{"compound": "Ge4SeS3", "space_group": "P-1", "system": "P on S's site, an ordered alloy, on the 2i site with 3 Ge neighbours at a mean 2.44 Å", "method": "HSE06", "distance from the P atom to its nearest neighbour, Se (charge +1) [Å]": 2.32, "displacement of the P atom from the lattice site (charge +1) [Å]": 0.68, "distance from the P atom to its nearest neighbour, Ge (charge 0) [Å]": 2.41, "displacement of the P atom from the lattice site (charge 0) [Å]": 0.15, "distance from the P atom to its nearest neighbour, Ge (charge -1) [Å]": 2.43, "displacement of the P atom from the lattice site (charge -1) [Å]": 0.15}
{"compound": "reaction CO* → C* + O* on Mo(110) precovered with 2.3 acac per nm²", "system": "1.75 nm² cell, acac: acetylacetonate", "method": "harmonic transition-state theory on optB88-vdW//rev-vdW-DF2", "remark": "the same calculation in rev-vdW-DF2 missed its lab check on clean surfaces' barriers; the layer has a lower arrangement that the search missed; any barrier to entering the layer is left out", "log10 of the reaction probability per collision from the gas (300 °C, if the layer doesn't block it)": 0.0}
{"compound": "a-InZnO (In:Zn = 1:3)", "system": "Zn atom (neighbours O at 2.02, 2.04, 2.10, 2.11 and 2.13 Å; nearest metal Zn at 2.82 Å), quenched, defect-free, sample ID 5", "method": "r2SCAN ΔSCF", "remark": "not checked against measurements; a learned potential made the glass", "core-level Zn 2p binding-energy shift (relative to its element's mean in the defect-free film) [eV]": 0.01}
{"compound": "diffusion of the N self-interstitial along the Σ7 (21-30) twin boundary in WC-type TaN", "method": "PBEsol", "remark": "not checked against measurements", "migration barrier (along [0001]) [eV]": 1.34, "migration barrier (along [4-510]) [eV]": 3.47, "migration barrier in the easiest direction minus the bulk's [eV]": -0.88, "migration barrier in the easiest direction minus the bulk's, plus the segregation energy [eV]": -6.63}
{"compound": "pristine Ta(110)", "system": "ordered monolayer of the carboxylic acid C12H24O2 (R-COOH → RCOO* + ½ H2, R = undecyl), 2-molecule cell, 5.21 molecules/nm²", "method": "r2SCAN+rVV10 on rev-vdW-DF2 geometries", "remark": "this kind of calculation missed its lab check; such changes were mostly too negative; a carboxylate has bent over, and binds through its carbon too", "change in work function on coating [eV]": -1.43}
{"compound": "unsupported 6-cation-layer HfO2 (111) slab cleaved from the monoclinic P21/c phase", "system": "Hf-site Gd doping in the second metal layer, 2 Gd and 1 vacant O site per 49 Å² of film, uncapped", "method": "one-shot HSE06 on r2SCAN+rVV10 orbitals and geometries", "remark": "the same calculation in r2SCAN+rVV10 missed its lab check", "segregation energy from the film's middle (negative if favorable) [eV per Gd]": -0.619}
{"compound": "parallel-oriented AlS-on-HfS2 heterobilayer (GaSe-type AlS), AbC-BccB", "system": "stacking listed bottom to top, anions in uppercase, layers strained to a common in-plane lattice constant", "method": "HSE06-D3(BJ) on r2SCAN+rVV10 geometries", "remark": "not checked against measurements; sensitive to the layer spacing, which this method didn't relax", "energy relative to AbC AbbA stacking [meV per unit cell]": 17.16}
{"compound": "hydroxylated wurtzite ZnO(0001), with 5.6 bridging OH per nm²", "system": "surface Zn atom (bonded to 3 O, and to O of the adsorbate; 1.3 Å below the adsorbate-free surface's top heavy atom) beside intact adsorbed H2O, coverage 0.92 per nm²", "method": "HSE06 ΔSCF on r2SCAN+rVV10 geometries", "remark": "the slab has an unscreened polarization field; the slab's own field lowers the top's lines by roughly 0.2 eV against the substrate's; its calibration, in a metal, may not carry over; a bond of the surface opens", "core-level Zn 2p3/2 binding energy (from the vacuum level of the adsorbate-free surface, calibrated to one measured line) [eV]": 1024.50}
{"compound": "(-111) surface of monoclinic HfO2, hydroxylated with 2.3 terminal and 2.3 bridging OH per nm²", "system": "reaction O-H* + O-WF5* → (O)2WF4* + HF (later ligand exchange; following O-H* + WF6 → O-WF5* + HF; the grafted W is bonded to two O of the surface), simulation cell of area 1.31 nm²", "method": "r2SCAN+rVV10", "H-F distance at the transition state (a bond that the reaction forms) [Å]": 1.01, "O-H distance at the transition state (a bond that the reaction breaks) [Å]": 1.41, "W-F distance at the transition state (a bond that the reaction breaks) [Å]": 2.77}
{"compound": "gaseous SiI(OMe)", "system": "name: iodo(methoxo)silicon", "method": "G0W0@ωB97X-D3(BJ)//ωB97X-D3(BJ)", "remark": "not checked against measurements", "binding energy of occupied level 7 (counted from the highest, with levels of like energy grouped) [eV]": 20.9, "binding energy of occupied level 8 (counted from the highest, with levels of like energy grouped) [eV]": 23.3, "binding energy of occupied level 9 (counted from the highest, with levels of like energy grouped) [eV]": 31.9}
{"compound": "6-layer stack of BN in Ab Bc Ca Bc Ca Ab stacking", "system": "atomic planes listed from the bottom, A/B/C for anions and a/b/c for cations", "method": "r2SCAN+rVV10", "remark": "not checked against measurements", "share of the conduction band minimum on layer 5 from the bottom [%]": 34, "share of the conduction band minimum on layer 6 from the bottom [%]": 28}
{"compound": "bare Rh(111)", "system": "ordered monolayer of the thiol C11H24S (R-SH → RS* + ½ H2, R = undecyl), 5.36 molecules per nm², 1 per cell", "method": "rev-vdW-DF2", "remark": "not checked against measurements", "reaction energy per molecule (from the uncoated surface and the gas, negative if favourable) [eV]": -2.67, "reaction energy per area (from the uncoated surface and the gas, negative if favourable) [eV/nm²]": -14.3, "work function of the uncoated surface [eV]": 5.46}
{"compound": "TiN(111) with a complete NH monolayer at the would-be N positions", "system": "surface N atom (bonded to 3 Ti, and to Zr of the adsorbate; level with the adsorbate-free surface's top heavy atom) beside the adsorbed product of the step N-H* + Zr(NMe2)4 → N-Zr(NMe2)3* + HNMe2, adsorbed at an areal density of 1.08/nm²", "method": "r2SCAN+rVV10", "remark": "an idealized termination; the product may have lower forms", "shortest bond length N-Ti [Å]": 1.95, "longest bond length N-Ti [Å]": 2.01, "bond length N-Zr (to the adsorbate) [Å]": 2.21}
{"compound": "OH-terminated α-cristobalite SiO2(101) with 4.9 single Si-OH groups per nm²", "system": "band of the bend of OH bonded to Hf and Si (mixed with the Si-O stretch of OH bonded to Si; bend of OH bonded to Si; the higher in wavenumber of 2 such; 2 modes per cell) at the reacting site before the step Hf-O-H* + TiCl4 → Hf-O-TiCl3* + HCl (earlier: HfCl4 binds at O-H and loses Cl as HCl, then H2O replaces the grafted group's Cl with OH, releasing HCl (three times)), simulation cell of 1.6 nm²", "method": "PBEsol", "remark": "not checked against measurements", "infrared intensity (per cell, field normal to the surface) [km/mol]": 270}
{"compound": "heavily doped SiGe (F-43m) with 1.56% substitution of Ge by V ([V] = 3.7×10²⁰ cm⁻³)", "system": "chemically ordered alloy, periodic neutral impurities, r2SCAN lattice of the undoped host, spin-orbit coupling neglected", "method": "LAK on r2SCAN geometries", "remark": "not checked against measurements", "Fermi level below the valence band edge (undoped host with as many holes in jellium) [eV]": 0.187}
{"compound": "a-InZnO (In:Zn = 2:1)", "system": "O atom (bonded to 2 In and 2 Zn; 2.58 Å from the defect) at an O vacancy holding one H (charge -1; as H on metal; the missing O was bonded to 4 In; nearest metals In at 2.0 Å, In at 2.2 Å, In at 2.3 Å, In at 2.6 Å and Zn at 3.5 Å)", "method": "r2SCAN", "remark": "not checked against measurements; a learned potential made the glass; it may ionize in a larger cell; metals trap two of the electrons, and in HSE06 such forms are almost never as stable as charge +1; without the cell's charged background, about 0.2 eV higher per unit of positive charge; with the core hole its sign may differ", "initial-state O 1s binding-energy shift (relative to its element's mean in the defect-free film) [eV]": -0.01, "initial-state O 1s binding-energy shift (relative to the same atom without the defect) [eV]": 0.26}